Calculated properties

orthorhombic hafnium platinum silicide (HfPtSi) (space group Pnma, no. 62), Si-site Ga, on 1 of 8 sublattice sites by HSE06 => calculated ε(lowest unoccupied) − ε(highest occupied) 0.000 eV
trigonal rubidium gallium bismuth hydride (RbGaBiH) (space group P3m1, no. 156), neutral vacant Ga site, 36-atom simulation cell by HSE06 => calculated ε(lowest unoccupied) − ε(highest occupied) 0.000 eV
hexagonal WSTe (space group P-6m2, no. 187) by HSE06+D3(BJ) => calculated ε(lowest unoccupied) − ε(highest occupied) 0.191 eV
In5AlNP5 (space group P1), C substituting for N, 1 in 4 by N12 => calculated ε(lowest unoccupied) − ε(highest occupied) 0.000 eV
Y2NCl3 (space group Pbcn), neutral Cl vacancy (8-fold site), 24-atom cell by HSE06 => calculated ε(lowest unoccupied) − ε(highest occupied) 0.000 eV
tetragonal barium copper nitride (BaCuN) (space group P4₂/mmc, no. 131), Ba-site Cs, on 1 of 8 sublattice sites by HSE06 => calculated ε(lowest unoccupied) − ε(highest occupied) 0.000 eV
chalcopyrite ZnSiP₂, Zn-site Ru, x_Ru = 6.25% by HSE06 => calculated ε(lowest unoccupied) − ε(highest occupied) 0.990 eV, net spin magnetisation per cell 2 μB, largest local spin magnetic moment μ_spin 0.992 μB
Cs2NaAsBr6 (space group Fm-3m), neutral Br interstitial, 30-atom cell by HSE06 => calculated ε(lowest unoccupied) − ε(highest occupied) 1.628 eV, net spin magnetisation per cell 1 μB, largest local spin magnetic moment μ_spin 0.481 μB